Simulation summary

[PBEsol] GdGa3O6 (space group R3, No. 146), uniaxial [0001] strain of +2.4%, laterally clamped: mean nearest-neighbour distance = 1.979 Å, shortest O–neighbor distance in the first coordination shell = 1.931 Å, longest center-to-vertex distance in the O coordination polyhedron = 2.208 Å
[r2SCAN] InAlBAs3 (space group Pmn21), on the lattice of InAlBP3: mean nearest-neighbour distance = 2.205 Å, mean first-shell distance at the As site = 2.234 Å
[HSE06+D3] 3R-WS2 (space group R3m, No. 160), under +1.2% shear between [11-20] and [1-100]: mean nearest-neighbour distance = 2.386 Å, shortest S–neighbor distance in the first coordination shell = 2.386 Å, longest center-to-vertex distance in the S coordination polyhedron = 2.396 Å
[r2SCAN] CsPbBr3 (space group I4/mcm), +1.6% biaxial strain in the (110) plane, other dimensions held: mean nearest-neighbour distance = 3.173 Å, shortest Pb–neighbor distance in the first coordination shell = 2.998 Å, longest center-to-vertex distance in the Pb coordination polyhedron = 3.061 Å